DFT results

Calculations on a free-standing (001) film of 6 cation layers cut from tetragonal (P42/nmc) ZrO2 (indexed on a 3.6 × 3.6 × 5.2 Å cell, with 2 × (O replaced by NH) on each face per 26 Å² cell) with HSE06 on r2SCAN+rVV10 geometries (remark: not checked against measurements; the bare film is only metastable; sensitive to the arrangement of H) yield an ionisation potential shift relative to the clean slab (measured from the bulk valence band maximum, averaged over the two faces) of -2.05 eV.